Task: estimate the HSE06-D3(BJ)//r2SCAN+rVV10 result for the reaction Zr(CH3)* + F* + CH4(g) → Zr(CH3)2* + HF(g) at a top Zr atom (originally bonded to 6 F) on amorphous ZrF4 (1.39 nm² cell) (remark: not checked against measurements; one site of one small amorphous model).
Answer: reaction energy of the ligand's uptake 2.29 eV

Task: estimate the r2SCAN+rVV10 result for the reaction La(hfac)* + Hhfac(g) → La(hfac)2* + H* (on O) at a top La atom (originally bonded to 6 O) on bare hexagonal La2O3(0001) (1.20 nm² cell) (remark: not checked against measurements).
Answer: reaction energy of the ligand's uptake -2.94 eV